Within RPBE//rev-vdW-DF2, SiH₃CH₂CHCH₂_ad → SiH₂CH₂CHCH₂_ad + H_ad on δ-Ni₂Si (100) (Ni-terminated, axes b < a < c) (remark: not checked against measurements) is found to have a reaction energy (each species adsorbed separately) of -0.19 eV.

CHCH(O)CHCHC(a) → CCHCHCHO(a) + CH(a) on the tungsten (110) surface was studied in optB88-vdW//rev-vdW-DF2 (remark: not checked against measurements), where its reaction energy (each species adsorbed separately) equals -1.03 eV.